{"formula": "gas-phase reaction Zr(OMe)3(OEt) → Zr(OH)(OMe)3 + C2H4", "xc": "r2SCAN-D4//PBE0-D3(BJ)", "remark": "not checked against measurements", "reaction enthalpy ΔHr at T = 298 K [kJ/mol]": 69.6}
{"formula": "Si2ON2 (disilicon dinitride oxide)", "sg": "Cmc2_1", "case": "Cl_i", "xc": "HSE06", "remark": "a lower state may be missing; this method missed its lab check", "highest stable charge q [e]": 1, "lowest stable charge state [e]": -1}
{"formula": "amorphous InGaZnO_x (In/Ga/Zn molar ratio 2/1/2)", "case": "O atom (of those within 4 Å) whose 1s level changes most at an O vacancy holding one H (charge -1; with two electrons trapped on metals)", "xc": "HSE06 ΔSCF on r2SCAN geometries", "remark": "not checked against measurements; a learned potential made the glass; without the cell's charged background, about 0.2 eV higher per unit of positive charge; most sites may ionize in a larger cell; some sites aren't minima in HSE06; some sites include a lasting rearrangement of the glass; most sites are probably less stable than at charge +1", "site-averaged O 1s CLS (10 sites, site BE minus mean O BE in the defect-free film) [eV]": -0.21, "O 1s BE shift vs. the defect-free film's O mean (lowest of 10 sites) [eV]": -0.93, "highest of 10 site-resolved oxygen 1s binding-energy shifts, with the oxygen mean in the defect-free film taken as zero [eV]": 0.64}
{"formula": "HfCl4 on clean IrO2(110)", "case": "coverage 0.83 per nm², intact", "xc": "r2SCAN+rVV10", "remark": "partly dissociated, with a bond stretched by over 18%; the thin slab distorts; at best metastable, as a reacted form is lower in r2SCAN+rVV10", "shortest adsorbate–surface Cl–Ir distance [Å]": 2.33, "shortest adsorbate–surface Hf–O distance [Å]": 2.08, "largest change in Hf–Cl bond distance upon adsorption [Å]": 0.485}